DFT results

P63/mmc MoTe2(0001) on P-4m2 AlInAs2(100) [zincblende (110)], fit 2 by r2SCAN+rVV10 => work of separation W$_{sep}$ 0.261 J m-2, minimum interfacial distance 3.55 Å, interface dipole barrier -0.127 eV
tetragonal AgLaOS(102) covered by face-centered cubic Pd(100) by r2SCAN+rVV10 (remark: this method failed a lab check: work of separation) => work of separation W$_{sep}$ 1.92 J m-2
R-3m LiRhO2(0001) on C2/c BiVO4(110), fit 2 by r2SCAN+rVV10 with HSE06 band edges => valence band discontinuity ΔE$_{v}$ (positive if higher in the film) 1.25 eV, conduction band discontinuity ΔE$_{c}$ (positive if higher in the film) 1.50 eV
cubic GeTe(100) covered by cation-ordered rock-salt Li$_{3}$NbO$_{4}$(100) by r2SCAN+rVV10 => work of separation W$_{sep}$ 0.378 J m-2, minimum interfacial distance 3.12 Å, interface dipole barrier 0.0133 eV